r2SCAN predicts that an O atom (bonded to 1 In and 4 Zn; 3.00 Å from the defect) at interstitial H (charge -1; as H on metal; nearest metals Zn at 1.9 Å, In at 1.9 Å, Zn at 1.9 Å, Zn at 3.2 Å and Zn at 3.2 Å) in amorphous In-Zn mixed oxide with a molar In-to-Zn ratio of 1:2 (remark: such values missed their lab check; a learned potential made the glass; usually not the lowest form at this charge; includes a lasting rearrangement of the glass) has an oxygen-17 quadrupolar coupling C_Q of -1.53 MHz and a quadrupolar asymmetry parameter η_Q of 0.79. LAK on r2SCAN geometries gives an O atom (bonded to 2 In and 1 Zn; 3.48 Å from the defect) at interstitial H (charge +1; as a hydroxyl; nearest metals Zn at 2.3 Å, Zn at 2.4 Å, In at 2.5 Å, In at 2.7 Å and Zn at 2.9 Å) in amorphous In-Zn mixed oxide with a molar In-to-Zn ratio of 1:5 (remark: such values missed their lab check; a learned potential made the glass) an oxygen-17 quadrupolar coupling C_Q of 4.35 MHz.